Calculated properties

SiO2/Si3N4, N atom (bonded to 3 Si at 1.68 to 1.77 Å; bonded to the added Si; 6.5 Å into the amorphous Si3N4 from the other interface) at interstitial Si (charge 0; 6.6 Å into the amorphous Si3N4 from the interface) in a stack / PBEsol ΔSCF on HSE06 geometries (remark: atoms' shifts narrowly missed their lab check; one small model of the interface; includes a wider rearrangement of the stack; a bond of the stack has broken) / final-state (screening) part of the N 1s shift (relative to the mean line inside the amorphous Si3N4 without the defect): 0.05 eV